Crystal & Symmetry & System & Method & Remark & ω_max(Γ) [1/cm] \\
\hline
MgZnO2 & R3m & +1.6% biaxial strain in the (0001) plane & DFT (PBEsol) & without LO-TO splitting & 598 \\
ordered Ge0.9Si0.1 & I-4m2, #119 & - & PET-OMat-S (machine-learned potential) & without LO-TO splitting & 376 \\
TiCoCu2 & P4mm & - & MACE-MPA-0 (machine-learned potential) & without LO-TO splitting & 244 \\
SrZnH2F2 & Cmmm, #65 & - & PET-MAD-S 1.6+D3(BJ) (machine-learned potential) & without LO-TO splitting & 1336 \\
Al3PAs2 & Imm2, #44 & - & DFT (PBE) & without LO-TO splitting & 408 \\
Pd2InBi & Pmn21 & - & PET-OMAD-S (machine-learned potential) & without LO-TO splitting & 178 \\
La2O2Te & I4/mmm, #139 & constrained to the Gd2O2Te lattice & r2SCAN meta-GGA & without LO-TO splitting & 476 \\
Ba2ZrNbO6 & P4/mmm, #123 & - & MACE-MPA-0 (machine-learned potential) & without LO-TO splitting & 586 \\